Simulation summary

Formula	System	Functional	Remark	Zr 3d5/2 CLS relative to the substrate component [eV]	Initial-state contribution to the substrate-referenced zirconium 3d5/2 binding-energy shift [eV]	Screening component of the substrate-referenced zirconium 3d5/2 binding-energy shift [eV]
clean m-ZrO2(-111)	surface Zr atom (bonded to 6 O, and to C of the adsorbate; 0.9 Å below the adsorbate-free surface's top heavy atom) beside intact adsorbed ZnEt2, coverage 0.75 per nm²	r2SCAN ΔSCF on r2SCAN+rVV10 geometries	its lab check passed, but had no case like this; less sure for a transition metal in a compound	-0.03	-0.01	-0.02